Simulation summary

## low-density a-InGaZnO₄ model with ρ = 4.75 g·cm⁻³, O atom (bonded to 2 In and 1 Zn; 2.67 Å from the defect) at interstitial H (charge -1; as a hydroxyl; nearest metals Zn at 2.6 Å, In at 2.7 Å, Ga at 2.7 Å, Zn at 2.8 Å and Ga at 2.9 Å)
r2SCAN results
remark: such values missed their lab check; a learned potential made the glass; metals trap two of the electrons, and in HSE06 such forms are almost never as stable as charge +1; includes a lasting rearrangement of the glass
quadrupole coupling C_Q of ¹⁷O: 5.28 MHz
field-gradient asymmetry η: 0.63